Calculated properties

When CoGe4NiPd2 [Pm, no. 6] is calculated with optB88-vdW (remark: doubtful: it includes the strain energy of another functional's geometry), the E_form is -0.17 eV/atom.